Calculated properties

When a near-interface C dangling bond with three Si back-bonds at SiO₂ on both polar faces of 4H-SiC, in model 4 (4H-SiC(000-1) C-face/SiO₂, interface no. 2, 0.9 Å on the semiconductor side) is calculated with HSE06 (remark: one site in one model; this method missed its lab check), the C-13 A_iso for the atom with the most unpaired spin in the 0 charge state is 98.7 MHz.